Calculated properties

Formula & System & Method & Remark & Initial-state chemical shift of the In 1s binding energy from its mean in the defect-free film [eV] & In 1s BE shift (initial state only, same atom, defective minus pristine) [eV] \\
\hline
amorphous indium gallium zinc oxide with an atomic ratio of In:Ga:Zn = 10:1:1 & In atom (bonded to 5 O; 3.96 Å from the defect) at an O vacancy holding one H (charge +1; as H on metal; the missing O was bonded to 2 In and 1 Ga; nearest metals Ga at 2.0 Å, In at 2.3 Å, In at 2.7 Å, Zn at 3.7 Å and Ga at 3.8 Å) & r²SCAN & not checked against measurements; a learned potential made the glass; without the cell's charged background, about 0.2 eV higher per unit of positive charge; with the core hole its sign may differ & 0.11 & 0.11 \\
amorphous indium gallium zinc oxide with an atomic ratio of In:Ga:Zn = 5:1:6 & In atom (bonded to 6 O; 3.81 Å from the defect) at an O vacancy holding one H (charge +1; as H on metal; the missing O was bonded to 3 In; nearest metals In at 2.1 Å, In at 2.3 Å, In at 2.5 Å, Zn at 3.4 Å and In at 3.5 Å) & r²SCAN & not checked against measurements; a learned potential made the glass; without the cell's charged background, about 0.2 eV higher per unit of positive charge; with the core hole its sign may differ & -0.25 & -0.02 \\
amorphous indium gallium zinc oxide with an atomic ratio of In:Ga:Zn = 5:1:3 & In atom (bonded to 6 O; 3.70 Å from the defect) at interstitial H (charge -1; as H on metal; nearest metals In at 1.8 Å, In at 1.9 Å, Zn at 2.8 Å, Ga at 2.9 Å and Zn at 3.2 Å) & r²SCAN & not checked against measurements; a learned potential made the glass; usually not the lowest form at this charge; without the cell's charged background, about 0.2 eV higher per unit of positive charge; with the core hole its sign may differ & -0.37 & 0.08 \\
a-InGaO (In:Ga = 1:1) & In atom (bonded to 5 O; 3.79 Å from the defect) at an O vacancy holding one H (charge +1; as H on metal; the missing O was bonded to 1 In and 2 Ga; nearest metals Ga at 1.9 Å, Ga at 1.9 Å, In at 2.4 Å, In at 3.4 Å and Ga at 3.5 Å) & r²SCAN & not checked against measurements; a learned potential made the glass; without the cell's charged background, about 0.2 eV higher per unit of positive charge; with the core hole its sign may differ & 0.15 & 0.10 \\
a-InZnO (In:Zn = 5:1) & In atom (bonded to 7 O; to 6 O without the defect; 3.19 Å from the defect) at an O vacancy with one H 3.7 Å away (charge -1; as H on metal; the missing O was bonded to 3 In; the metals nearest to the vacant site are In at 1.9 Å, In at 2.0 Å, In at 2.4 Å, In at 2.7 Å and Zn at 4.0 Å) & r²SCAN & not checked against measurements; a learned potential made the glass; the structure isn't a minimum in HSE06; it may ionize in a larger cell; metals trap two of the electrons, and in HSE06 such forms are almost never as stable as charge +1; without the cell's charged background, about 0.2 eV higher per unit of positive charge; with the core hole its sign may differ & 0.23 & -0.15 \\
amorphous indium gallium zinc oxide with an atomic ratio of In:Ga:Zn = 3:1:1 & In atom (bonded to 4 O; to 5 O without the defect; 3.07 Å from the defect) at an O vacancy (charge +2; the missing O was bonded to 4 In; nearest metals In at 2.2 Å, In at 2.5 Å, In at 2.6 Å, In at 2.7 Å and In at 3.1 Å) & r²SCAN & not checked against measurements; a learned potential made the glass; without the cell's charged background, about 0.2 eV higher per unit of positive charge; with the core hole its sign may differ & 0.19 & -0.07 \\
amorphous indium gallium zinc oxide with an atomic ratio of In:Ga:Zn = 3:1:2 & In atom (bonded to 5 O; 3.47 Å from the defect) at an O vacancy with one H 2.0 Å away (charge -1; as H on metal; the missing O was bonded to 3 In; the metals nearest to the vacant site are In at 1.7 Å, In at 1.7 Å, In at 2.2 Å, Ga at 3.6 Å and Ga at 3.6 Å) & r²SCAN & not checked against measurements; a learned potential made the glass; metals trap two of the electrons, and in HSE06 such forms are almost never as stable as charge +1; without the cell's charged background, about 0.2 eV higher per unit of positive charge; with the core hole its sign may differ & 0.19 & -0.01 \\
a-InGaO (In:Ga = 2:1) & In atom (bonded to 5 O; 3.31 Å from the defect) at an O vacancy (charge 0; the missing O was bonded to 2 In and 1 Ga; nearest metals In at 1.6 Å, Ga at 1.7 Å, In at 2.6 Å, In at 3.3 Å and In at 3.6 Å) & r²SCAN & not checked against measurements; a learned potential made the glass; with the core hole its sign may differ & 0.00 & 0.09 \\
a-InGaO (In:Ga = 3:1) & In atom (bonded to 6 O; 3.98 Å from the defect) at interstitial H (charge -1; as H on metal; nearest metals Ga at 1.6 Å, Ga at 2.9 Å, In at 2.9 Å, In at 3.0 Å and Ga at 3.2 Å) & r²SCAN & not checked against measurements; a learned potential made the glass; usually not the lowest form at this charge; without the cell's charged background, about 0.2 eV higher per unit of positive charge; with the core hole its sign may differ & -0.45 & -0.03 \\